Calculated properties

| formula | system | theory | remark | polarization reversal barrier [meV per formula unit] |
|---|---|---|---|---|
| polar orthorhombic (Pca21) HfO2 with Y on 6.25% of the cation sites and compensating vacancies on 1.56% of the O sites | (001) film at +3% biaxial strain, one quasi-random Hf30Y2O63 cell, lowest unconstrained path found for polarization reversal in 32 formula units | GGA-PBEsol | not checked against measurements; the path passes a structure below both polar states; its saddle is one of uniform reversal | 15.9 |